Relaxed structures from a DFT study of Be (P63/mmc); in tension along [10-10]

They can include metastable forms, forms that only their symmetry keeps from distorting, and reference structures, such as a clean host or a free molecule. Many lattices were held, and may come from another functional.

The crystal (Be), relaxed in r2SCAN with its tensile strain held at 1% and its other strains free:
{"group": "Cmcm", "cell": {"a": 2.261, "b": 3.959, "c": 3.57}, "sites": [["Be", "4c", 0, 0.3342, 0.75]]}

The crystal (Be), relaxed in r2SCAN with its tensile strain held at 2.5% and its other strains free:
{"group": "Cmcm", "cell": {"a": 2.259, "b": 4.018, "c": 3.568}, "sites": [["Be", "4c", 0, 0.1644, 0.25]]}

The crystal (Be), relaxed in r2SCAN with its tensile strain held at 5% and its other strains free:
{"group": "Cmcm", "cell": {"a": 2.259, "b": 4.116, "c": 3.564}, "sites": [["Be", "4c", 0, 0.1631, 0.25]]}

The crystal (Be), relaxed in r2SCAN with its tensile strain held at 7.5% and its other strains free:
{"group": "Cmcm", "cell": {"a": 2.259, "b": 4.214, "c": 3.557}, "sites": [["Be", "4c", 0, 0.3381, 0.75]]}

The crystal (Be), relaxed in r2SCAN with its tensile strain held at 10% and its other strains free:
{"group": "Cmcm", "cell": {"a": 2.263, "b": 4.312, "c": 3.548}, "sites": [["Be", "4c", 0, 0.1612, 0.25]]}

The crystal (Be), relaxed in r2SCAN with its tensile strain held at 12.5% and its other strains free:
{"group": "Cmcm", "cell": {"a": 2.264, "b": 4.41, "c": 3.536}, "sites": [["Be", "4c", 0, 0.3397, 0.25]]}

The crystal (Be), relaxed in r2SCAN with its tensile strain held at 15% and its other strains free:
{"group": "Cmcm", "cell": {"a": 2.261, "b": 4.508, "c": 3.528}, "sites": [["Be", "4c", 0, 0.1607, 0.75]]}

The crystal (Be), relaxed in r2SCAN with its tensile strain held at 17.5% and its other strains free:
{"group": "Cmcm", "cell": {"a": 2.259, "b": 4.606, "c": 3.52}, "sites": [["Be", "4c", 0, 0.3392, 0.75]]}

The crystal (Be), relaxed in r2SCAN with its tensile strain held at 22.5% and its other strains free:
{"group": "Cmcm", "cell": {"a": 2.244, "b": 4.802, "c": 3.504}, "sites": [["Be", "4c", 0, 0.1628, 0.25]]}

The crystal (Be), relaxed in r2SCAN with its tensile strain held at 25% and its other strains free:
{"group": "Cmcm", "cell": {"a": 2.238, "b": 4.9, "c": 3.497}, "sites": [["Be", "4c", 0, 0.1642, 0.25]]}

The crystal (Be), relaxed in r2SCAN with its tensile strain held at 27.5% and its other strains free:
{"group": "Cmcm", "cell": {"a": 2.231, "b": 4.998, "c": 3.488}, "sites": [["Be", "4c", 0, 0.1653, 0.25]]}

The crystal (Be), relaxed in r2SCAN with its tensile strain held at 20% and its other strains free:
{"group": "Cmcm", "cell": {"a": 2.251, "b": 4.704, "c": 3.513}, "sites": [["Be", "4c", 0, 0.162, 0.25]]}

The crystal (Be), relaxed in PBEsol with its tensile strain held at 1% and its other strains free:
{"group": "Cmcm", "cell": {"a": 2.256, "b": 3.95, "c": 3.559}, "sites": [["Be", "4c", 0, 0.3342, 0.75]]}

The crystal (Be), relaxed in PBEsol with its tensile strain held at 2.5% and its other strains free:
{"group": "Cmcm", "cell": {"a": 2.254, "b": 4.008, "c": 3.557}, "sites": [["Be", "4c", 0, 0.1647, 0.25]]}

The crystal (Be), relaxed in PBEsol with its tensile strain held at 5% and its other strains free:
{"group": "Cmcm", "cell": {"a": 2.253, "b": 4.106, "c": 3.551}, "sites": [["Be", "4c", 0, 0.3367, 0.75]]}

The crystal (Be), relaxed in PBEsol with its tensile strain held at 7.5% and its other strains free:
{"group": "Cmcm", "cell": {"a": 2.253, "b": 4.204, "c": 3.543}, "sites": [["Be", "4c", 0, 0.3377, 0.75]]}

The crystal (Be), relaxed in PBEsol with its tensile strain held at 10% and its other strains free:
{"group": "Cmcm", "cell": {"a": 2.255, "b": 4.302, "c": 3.535}, "sites": [["Be", "4c", 0, 0.1615, 0.25]]}

The crystal (Be), relaxed in PBEsol with its tensile strain held at 12.5% and its other strains free:
{"group": "Cmcm", "cell": {"a": 2.256, "b": 4.399, "c": 3.52}, "sites": [["Be", "4c", 0, 0.3391, 0.75]]}

The crystal (Be), relaxed in PBEsol with its tensile strain held at 15% and its other strains free:
{"group": "Cmcm", "cell": {"a": 2.255, "b": 4.497, "c": 3.51}, "sites": [["Be", "4c", 0, 0.3389, 0.75]]}

The crystal (Be), relaxed in PBEsol with its tensile strain held at 17.5% and its other strains free:
{"group": "Cmcm", "cell": {"a": 2.254, "b": 4.595, "c": 3.501}, "sites": [["Be", "4c", 0, 0.3387, 0.75]]}

The crystal (Be), relaxed in PBEsol with its tensile strain held at 22.5% and its other strains free:
{"group": "Cmcm", "cell": {"a": 2.238, "b": 4.79, "c": 3.486}, "sites": [["Be", "4c", 0, 0.3364, 0.75]]}

The crystal (Be), relaxed in PBEsol with its tensile strain held at 25% and its other strains free:
{"group": "Cmcm", "cell": {"a": 2.231, "b": 4.888, "c": 3.479}, "sites": [["Be", "4c", 0, 0.335, 0.75]]}

The crystal (Be), relaxed in PBEsol with its tensile strain held at 20% and its other strains free:
{"group": "Cmcm", "cell": {"a": 2.245, "b": 4.693, "c": 3.494}, "sites": [["Be", "4c", 0, 0.1626, 0.75]]}

The crystal (Be), relaxed in RPBE with its tensile strain held at 1% and its other strains free:
{"group": "Cmcm", "cell": {"a": 2.281, "b": 3.994, "c": 3.593}, "sites": [["Be", "4c", 0, 0.3341, 0.75]]}

The crystal (Be), relaxed in RPBE with its tensile strain held at 2.5% and its other strains free:
{"group": "Cmcm", "cell": {"a": 2.28, "b": 4.054, "c": 3.591}, "sites": [["Be", "4c", 0, 0.1648, 0.25]]}

The crystal (Be), relaxed in RPBE with its tensile strain held at 5% and its other strains free:
{"group": "Cmcm", "cell": {"a": 2.278, "b": 4.152, "c": 3.585}, "sites": [["Be", "4c", 0, 0.3365, 0.75]]}

The crystal (Be), relaxed in RPBE with its tensile strain held at 7.5% and its other strains free:
{"group": "Cmcm", "cell": {"a": 2.279, "b": 4.251, "c": 3.576}, "sites": [["Be", "4c", 0, 0.1626, 0.25]]}

The crystal (Be), relaxed in RPBE with its tensile strain held at 10% and its other strains free:
{"group": "Cmcm", "cell": {"a": 2.28, "b": 4.35, "c": 3.565}, "sites": [["Be", "4c", 0, 0.3383, 0.75]]}

The crystal (Be), relaxed in RPBE with its tensile strain held at 12.5% and its other strains free:
{"group": "Cmcm", "cell": {"a": 2.283, "b": 4.449, "c": 3.556}, "sites": [["Be", "4c", 0, 0.1613, 0.25]]}

The crystal (Be), relaxed in RPBE with its tensile strain held at 15% and its other strains free:
{"group": "Cmcm", "cell": {"a": 2.278, "b": 4.548, "c": 3.545}, "sites": [["Be", "4c", 0, 0.3379, 0.75]]}

The crystal (Be), relaxed in RPBE with its tensile strain held at 17.5% and its other strains free:
{"group": "Cmcm", "cell": {"a": 2.274, "b": 4.647, "c": 3.538}, "sites": [["Be", "4c", 0, 0.3375, 0.75]]}

The crystal (Be), relaxed in RPBE with its tensile strain held at 22.5% and its other strains free:
{"group": "Cmcm", "cell": {"a": 2.254, "b": 4.844, "c": 3.525}, "sites": [["Be", "4c", 0, 0.3347, 0.75]]}

The crystal (Be), relaxed in RPBE with its tensile strain held at 25% and its other strains free:
{"group": "Cmcm", "cell": {"a": 2.252, "b": 4.943, "c": 3.519}, "sites": [["Be", "4c", 0, 0.3326, 0.75]]}

The crystal (Be), relaxed in RPBE with its tensile strain held at 20% and its other strains free:
{"group": "Cmcm", "cell": {"a": 2.265, "b": 4.746, "c": 3.531}, "sites": [["Be", "4c", 0, 0.1641, 0.25]]}
